crystal  symmetry  system  method  remark  result  experiment
TiMnCo  Imma  -  r²SCAN  -  average energy of a set of vacancies 2.56 eV  -
Zr4GaSn3Po4  #111  -  r²SCAN  -  net spin moment 0.00 μB per atom  -
yttrium ruthenium oxide Y2RuO6  #14  -  r²SCAN  -  density ρ 5.41 g cm⁻³; ΔE vs. competing phases 85 meV atom⁻¹; cohesive energy of the solid 6.06 eV/atom  -
InCl  I-42m  -  r2SCAN+rVV10  -  bulk modulus B_0 18 GPa  -
CuAl5O9  P-3  -  HSE  the magnetic order is undecided  net spin moment 0.13 μB per atom  -
GeSbTe3  #148  Vac_Sb^{×} center, in the antimony-rich limit  r2SCAN+rVV10  -  E_f 0.98 eV  -
chalcopyrite CuBSe2  #122  -  HSE06+D3  -  calculated bandgap 2.27 eV  -
Sc2O3  R-3c  -  HSE  -  calculated minimum vertical gap between the valence and conduction bands 6.18 eV  Sc2O3 (cubic, Ia-3): band gap = 6.0 eV